Computed values

compound, symmetry, system, functional, remark, ²⁷Al Fermi contact coupling A_iso [MHz], axial part b of the aluminum-27 hyperfine interaction (A∥ = A_iso + 2b) [MHz]
wurtzite AlN, P63mc, "B on Al's site next to Y on Al's site, charge +1, spin 1/2, about Cs symmetry, nucleus: Al with 4 N at 1.87 to 1.89 Å, 4.61 Å from the atom with the most spin, mean of 2 alike", PBEsol on HSE06 geometries, the isotropic part lacks core polarization, 3.23, 1.45
alpha-Al2O3, R-3c, "Ca on Al's site next to a vacancy of Al, charge -3, spin 1/2, about C1 symmetry, nucleus: Al with 6 O at 1.82 to 1.97 Å, 3.86 Å from the atom with the most spin", PBEsol on HSE06 geometries, the isotropic part lacks core polarization, 14.1, 3.99